DFT results

threefold-coordinated Ga atom with one dangling bond and three As neighbours, near the interface between Al2O3 and In0.5Ga0.5As(110), 1.2 Å into the In0.5Ga0.5As from interface 1, the upper (110) face of In0.5Ga0.5As against Al2O3, total charge 0, reaction: Ga• + NH3 → Ga-NH2 + H | r²SCAN+rVV10 (remark: one path at one site in one model; the released atom ends up bonded, not free; not checked against measurements) | forward energy barrier 1.04 eV
O vacancy near the interface of SiO2 on polar 4H-SiC surfaces, 3.5 Å into the amorphous SiO2 from interface 1, the Si face, (0001), of 4H-SiC against SiO2, total charge 0, reaction: Si-Si + a free H atom → Si• + H-Si, or a bridge of H | RPBE (remark: one path at one site in one model; the start is hardly a minimum; the reactants have a lower arrangement; not checked against measurements) | forward energy barrier 0.01 eV
a Si dangling bond (backed by three Si) near the interface of HfSiO4 on Si(001), 0.5 Å into the Si from interface 2, the lower (001) face of Si against HfSiO4, total charge 0, reaction: Si• + HCl → Si-Cl + H | HISS (remark: one path at one site in one model; a route with other bond changes is lower; the released atom ends up bonded, not free; not checked against measurements) | forward energy barrier 0.80 eV | ETS − EFS 2.29 eV
normally bonded Si-Si pair near the interface between SiO2 and the (001) face of Si0.5Ge0.5 constrained to the Si in-plane lattice parameter, 1.6 Å into the Si0.5Ge0.5 from interface 1, total charge 0, reaction: Si-Si + NH3 → Si-NH2 + H-Si | RPBE (remark: one path at one site in one model; an end point may not be fully relaxed; the start differs between HSE06 and r2SCAN; not checked against measurements) | forward energy barrier 2.43 eV | reaction energy ΔEr (EFS − EIS) 0.91 eV